Calculated properties

vacuum-separated HfO2 (111) slab containing 2 cation planes and constructed from the non-centrosymmetric orthorhombic structure (space group Pca2_1), polarization along c, fluorine substituted for oxygen 2:1 on both surfaces, 4 O replaced per surface per 45 Å² cell by r²SCAN+rVV10 (remark: not checked against measurements; it may have no barrier to the lower form; only metastable) => polar displacement in the middle of the film as a fraction of the bulk value, along the bulk displacement direction 90 %, mid-film cation–anion polar displacement (in-plane magnitude) 0.242 Å, polar displacement of cations relative to anions at the film center, toward the positive surface 0.116 Å